Calculated properties

## HfNb3Rh12 (No. 229)
r2SCAN results
density ρ: 12.03 g cm⁻³
average distance from each atom to its closest neighbor: 2.725 Å
lattice constant a: 7.759 Å
mean interatomic distance between niobium and its 12 nearest neighbouring atoms: 2.736 Å
mean interatomic distance between hafnium and its 12 nearest neighbouring atoms: 2.764 Å